DFT results

[r²SCAN] N₂NaNb in R3̄m, #166, (101̄1) face, top layer half a plane of Na, then N: outward relaxation of surface Na atoms relative to the slab center = 0.13 Å